First-principles data

When the gas-phase reaction NbO(OtBu)3 → NbO(OtBu)2 + OtBu is calculated with a collision-limit estimate on CCSD(T)//PBE0-D3(BJ) (remark: not checked against measurements), the upper-bound log10 k(p→∞) at 200 °C, with k in s⁻¹ is -31.0, the upper-bound log10 k(p→∞) at 300 °C, with k in s⁻¹ is -21.9 and the upper-bound log10 k(p→∞) at 400 °C, with k in s⁻¹ is -15.5. We ran binary-encounter-Bethe (BEB) theory on Hartree-Fock orbitals with an ωB97M-V threshold on gaseous ZnEt(iBu) (name: ethyl(isobutyl)zinc) (remark: not checked against measurements) and found that its total electron-impact ionization cross section at 10 eV is 0.267 Å², its total electron-impact ionization cross section at 12 eV is 0.754 Å², its total electron-impact ionization cross section at 15 eV is 2.48 Å², its total electron-impact ionization cross section at 20 eV is 6.68 Å², its total electron-impact ionization cross section at 30 eV is 12.8 Å² and its total electron-impact ionization cross section at 50 eV is 18.0 Å². When electron-impact ion-pair formation from gas-phase Se(NH2) giving Se⁺ + NH2⁻ is calculated with PBE0-D3(BJ)//ωB97X-D3(BJ) (remark: not checked against measurements), the thermochemical threshold Eth(0 K) is 11.98 eV. We ran rev-vdW-DF2//r²SCAN+rVV10 on the reaction Zr* + NH3(g) → Zr(NH3)* at the added Zr atom (originally bonded to 6 F) on β-ZrF4(100) carrying one extra ZrF4 formula unit (1.54 nm² cell) (remark: not checked against measurements) and found that its ligand uptake energy (negative = exothermic) is -1.38 eV. We ran ωB97M-V//ωB97X-D3(BJ) on the gas-phase reaction Al(CH3CH(CH3)O)(CH3)2 + HOSiH2OSiH2OH → Al(OSiH2OSiH2OH)(CH3CH(CH3)O)(CH3) + CH4 (path: direct proton transfer from the second OH; second reactant: a molecular model of a pair of neighbouring silanols; surface modeled: silica) (remark: not checked against measurements) and found that its enthalpy of the singlet transition state for step 2 of 2 relative to the separated reactants at 298 K is -148.2 kJ/mol. When an O atom (of a hydroxyl; neighbours Zn at 1.94 Å (which has 4 O), In at 2.13 Å (4 O); H at 1.023 Å; 1.02 Å from the defect) at interstitial H (charge -1; as a hydroxyl; nearest metals Zn at 2.5 Å, Ga at 2.6 Å, Zn at 2.6 Å, Zn at 2.6 Å and In at 2.7 Å) in amorphous mixed oxide of indium, gallium and zinc in the atomic proportions 3:1:2 is calculated with r²SCAN ΔSCF (remark: a learned potential made the glass; it may ionize in a larger cell; metals trap two of the electrons, and in HSE06 such forms are almost never as stable as charge +1; includes a lasting rearrangement of the glass; without the cell's charged background, about 0.2 eV higher per unit of positive charge), the core-electron binding energy shift ΔCEBE of O 1s from the O mean in the defect-free film is 0.42 eV. When the reaction TiCp(NH)Cl* → TiCpCl* + NH* on N/Ti-terminated TiN(100) is calculated with rev-vdW-DF2 (remark: this method missed its lab check), the activation energy (Ea) relative to the adsorbed reactant state is 2.45 eV. We ran HSE06 ΔSCF on a Si atom (bonded to 1 H at 1.50 Å, 2 O at 1.64 Å and 1 Si at 2.28 Å; bonded to the added H; 0.4 Å into the amorphous SiO2 from the interface) at interstitial H (charge 0; spin moment 1 μB; 0.1 Å into the Si from the interface) in a stack of model structure 2 for the SiO2-on-Si(001) system (remark: atoms' shifts narrowly missed their lab check; one small model of the interface; the mean of any spin-split line; the frozen core made Si's shifts 12% too large in test molecules; includes this model's interface dipole) and found that its Si 2p core-level binding-energy shift ΔEB from the average peak position inside the pristine silicon is 1.87 eV. When anatase TiO2 co-doped with 2 Sc and 1 Mo on Ti sites per 8 formula units (lowest arrangement found, stress-free) is calculated with DFT (LDA) (remark: the same calculation in r2SCAN+rVV10 missed its lab check; these methods wrongly put other TiO2 phases below rutile), the ΔE_tot w.r.t. the rutile-type phase is -19.1 meV per formula unit. We ran PBEsol on r²SCAN+rVV10 geometries on a shorted capacitor of tetragonal (P4mm) PbTiO3 (001) between Pt(001) electrodes (16 cation planes thick, ending in TiO2 below and PbO above, fcc Pt strained to fit the film, abrupt single-domain model, polarized away from the top interface) (remark: the same calculation in HSE06 missed its lab check; a band edge is near the Fermi level in r2SCAN+rVV10, so carriers may spill into the film) and found that its Φn (P pointing away from the interface) is 0.98 eV, its electron Schottky barrier height with polarization pointing toward the interface is -0.05 eV, its φBp at the interface where P points from the electrode into the film is 0.66 eV and its hole Schottky barrier height with polarization pointing toward the interface is 1.70 eV. When Mg in an interstitial position (Mg_i) in rhombohedral GeTe is calculated with hybrid DFT (HSE06) (remark: a lower state may be missing; spin-orbit coupling matters here, and is left out; this method missed its lab check), the transition level (0/+2) above Ev is 0.65 eV and the transition level (0/+2) below Ec is 0.08 eV. When the reaction H* + H* → H2(g) (recombinative desorption) at two neighbouring rebonded atoms at a step's foot (Si-H and Si-H) on otherwise bare Si(001)-2×1 surface with rebonded SB-type steps (4.73 nm² cell) is calculated with RPBE//r²SCAN+rVV10 (remark: r2SCAN+rVV10 missed its lab check on barriers; a structure isn't fully relaxed; its electronic state is in doubt; no saddle was found; other bonds change too; the steps were kept buckled, though a level form with spins is lower in some methods), the energy barrier is 1.86 eV. We ran DFT (PBEsol) on Si on a lattice site (Si_Fe) in bcc Fe (remark: the same calculation in RPBE missed its lab check) and found that its diagonal component of the isotropic elastic dipole tensor, P11 = P22 = P33 (positive for lattice expansion) is -0.5 eV. We ran HSE06 on r²SCAN geometries on an O atom (bonded to 1 In and 2 Ga; 2.87 Å from the defect) at an O vacancy (charge 0; the missing O was bonded to 1 In, 1 Ga and 2 Zn; nearest metals Ga at 1.7 Å, Zn at 1.9 Å, Zn at 2.0 Å, In at 2.9 Å and Ga at 3.2 Å) in amorphous mixed oxide of indium, gallium and zinc in the atomic proportions 4:2:3 (remark: such values missed their lab check; a learned potential made the glass) and found that its C_Q(¹⁷O) is 5.17 MHz. We ran DD-RSH-CAM on interstitial W in YAG (Y3Al5O12) in Ia-3d (remark: a lower state may be missing; this method missed its lab check on levels) and found that its no-phonon line energy for hole trapping by the defect in charge state +3 is 4.29 eV, its relaxation energy for hole capture in charge state +3 is 1.31 eV, its ⟨ħω⟩ (h⁺ capture, initial q = +3) is 87 meV, its classical NMP hole-capture barrier (initial charge state +3) is 1.68 eV, its luminescence peak if a centre of charge +3 captures a hole radiatively is 2.98 eV and its luminescence band width at 300 K for capture of a hole by the defect with charge +3 is 0.82 eV. We ran optB88-vdW//rev-vdW-DF2 on the reaction Ir(Cp)* → Ir(cyclo[CCHCHCHCH])* + H* on Ir(211) (remark: the same calculation in rev-vdW-DF2 missed its lab check) and found that its activation energy (Ea) relative to the adsorbed reactant state is 0.77 eV. We ran r²SCAN+rVV10 on a C atom (bonded to 3 H and C; one of 2 alike) of intact adsorbed iPrOH on bare (10-10) face of AlN (coverage 1.08 per nm²) (remark: at best metastable, as a reacted form is lower) and found that its C–H bond length is 1.09 Å, its length of the C–C bond is 1.51 Å and its height relative to the topmost heavy atom of the surface before adsorption is 3.0 Å. We ran r²SCAN + Boltzmann transport with a constant mean free path on orthorhombic Cu4Ge4Y3 in Immm, orthorhombic (r2SCAN structure, axes a < b < c) (remark: not checked against measurements) and found that its [ρ(B) − ρ(0)]/ρ(0) (orbital, B ⊥ J, mean of three axes, Bλ = 100 T nm) is 1.6 %, its [ρ(B) − ρ(0)]/ρ(0) (orbital, B ⊥ J, mean of three axes, Bλ = 1000 T nm) is 39 %, its orbital magnetoresistance with field parallel to current (average of three axes, B times mean free path = 100 T nm) is 0.54 % and its orbital magnetoresistance with field parallel to current (average of three axes, B times mean free path = 1000 T nm) is 10 %. When C on O's site in HfO2 in Pca21 (in its lowest form at each charge) is calculated with hybrid DFT (HSE06) (remark: the supercell may bias an open shell's anisotropy; not checked against measurements), the lowest principal value of the defect elastic dipole, q = -1, Fermi energy at the valence-band maximum (expansion positive) is 3.2 eV, the intermediate principal value of the force dipole tensor (elastic dipole, positive for dilation of the crystal) in the -1 charge state, EF at the valence band top is 7.8 eV and the highest principal component of the elastic dipole tensor, P_max (charge state -1, Fermi level at the valence band maximum, positive for expansion of the host) is 10.9 eV. When the gas-phase dissociative ionization e⁻ + Mo(CO)2(CNMe) → Mo(CO)2⁺ + CNMe + 2 e⁻ (CNMe: methyl isocyanide) is calculated with ωB97M-V//ωB97X-D3(BJ) (remark: not checked against measurements; unsure, as CCSD(T) disagrees), the thermochemical threshold Eth(0 K) is 8.92 eV. We ran DFT (PBEsol) on Nb_Hf in the Ti3AlC(001)–m-HfO2(001)–Ti3AlC(001) capacitor stack (2.2 Å from the electrode's outer plane at interface 1, at a site bonded to 6 O, 7.5×10¹³ per cm²) (remark: one site in one model) and found that its number of electrons the electrode gains from the defect, from Bader analysis is -0.41 and its net Bader charge of the Nb atom is 1.29 e. We ran rev-vdW-DF2 on the reaction Ru(tmm)(CO)3* → Ru(tmm)(CO)2* + CO* on Ru(0001) precovered with 1.9 tmm per nm² (1.59 nm² cell, tmm: trimethylenemethane) (remark: this method missed its lab check on clean surfaces' barriers; the clean surface's value is doubtful) and found that its coverage-induced shift of the transition-state energy from its clean-surface value, both relative to the gas phase is 0.05 eV. When SiCl4 adsorbed on GaN(0001), with NH2 on three in four of the top Ga atoms and NH3 on the rest (coverage 0.95 per nm², reacted: split into SiNH2Cl3 (with NH2 from the surface, unbound) and Cl (on Ga), 1 Si-Cl bond opened) is calculated with rev-vdW-DF2//r²SCAN+rVV10 (remark: not checked against measurements; the slab has an unscreened polarization field; other products may be lower), the adsorption energy of the reacted state relative to the gas-phase molecule (negative if exothermic) is -1.47 eV. We ran r²SCAN ΔSCF on r²SCAN+rVV10 geometries on a Cl atom (bonded to Al and 2 Ru of the surface) of reacted SiHCl3 (split into Cl2Si (on Ru), H (on Ru) and Cl (on Al and Ru)) on bare (110) face of RuAl (coverage 1.00 per nm²) (remark: its lab check passed, but had no case like this; other products may be lower) and found that its Cl 2p3/2 BE (vs. EF, one-point calibration to experiment) is 198.84 eV. We ran r²SCAN ΔSCF on r²SCAN+rVV10 geometries on a surface Zr atom (bonded to 6 O, and to Cl of the adsorbate; 1.7 Å below the adsorbate-free surface's top heavy atom) beside reacted Cl2 (split into Cl (on Zr) and ClHO (with OH from the slab, on Zr)) on hydroxylated monoclinic ZrO2(-111), with 4.5 bridging OH per nm² (coverage 0.75 per nm²) (remark: its lab check passed, but had no case like this; its calibration, in a metal, may not carry over; other products may be lower; less sure for a transition metal in a compound) and found that its Zr 3d5/2 XPS binding energy referred to the vacuum level of the surface before adsorption and calibrated to a single measured peak is 186.16 eV. We ran LDA + Kubo-Greenwood on PBEsol geometries on NiSi2 with an amorphous structure (melt-quenched, atoms at rest) (remark: the same calculation in r2SCAN missed its lab check on glasses; such Si-rich glasses come out far too low; a learned potential made the glass) and found that its residual electrical resistivity ρ_res is 146 micro-ohm cm. We ran r²SCAN-D4//ωB97X-D3(BJ) on the gas-phase dissociative electron attachment e⁻ + ZnMe(GeH3) → Zn(GeH3)⁻ + CH3 (remark: not checked against measurements) and found that its thermochemical threshold Eth(0 K) is 1.36 eV. We ran CCSD(T)//ωB97X-D3(BJ) on the I-loss channel forming WO2I⁻ in DEA to gaseous WO2I2 (remark: not checked against measurements; some of this molecule's thresholds have a large triples correction; includes a large, rough spin-orbit shift) and found that its thermochemical threshold Eth(0 K) is 0.57 eV. We ran ωB97M-V//ωB97X-D3(BJ) on the AsOI⁺ + I dissociation channel of the isolated, rearranged AsOI2⁺ ion (remark: not checked against measurements) and found that its ΔE of dissociation at 0 K is 1.58 eV. We ran HSE06 on r²SCAN geometries on an O atom (bonded to 3 Zn; to 4 Zn without the defect; 3.25 Å from the defect) at an O vacancy (charge 0; the missing O was bonded to 1 Ga and 2 Zn; nearest metals Ga at 1.5 Å, Zn at 1.7 Å, Zn at 1.7 Å, Zn at 3.4 Å and Zn at 3.4 Å) in amorphous mixed oxide of indium, gallium and zinc in the atomic proportions 1:1:4 (remark: such values missed their lab check; a learned potential made the glass) and found that its C_Q(¹⁷O) is 4.34 MHz. We ran DFT (r2SCAN) on the coincidence interface of Si-terminated NiSi2(111) with O-terminated α-quartz SiO2(0001) (matched at 7:4 surface cells, rotated by 19.1°, SiO2 strained by 2.4% and 2.4%) (remark: an idealized interface; a lower structure may exist; the partner has distorted) and found that its d_min(Ni-O) across the interface is 3.16 Å, its d_min(Ni-Si) across the interface is 3.82 Å, its d_min(Si-O) across the interface is 1.61 Å and its shortest Si-Si distance across the interface is 3.04 Å. When Ti on Ga's site in ZnInGaO4 in R3m (in the growth that favours it most, with chemical potentials relative to the elements of -3.92 eV for Ti and -0.8 eV for Ga) is calculated with r²SCAN with HSE06 band edges + a hydrogenic model with r²SCAN's band mass (remark: not checked against measurements), the formation energy in the 0 charge state with the Fermi level at the valence band maximum is 0.33 eV.